crystal; space group; system; expt.; theory; computed Eg^dir [eV]
tetragonal BiOI; P4/nmm; sheet, 1 layer; bulk BiOI (P4/nmm): smallest direct gap 1.94 eV (298 K, optical absorption); rev-vdW-DF2; 1.903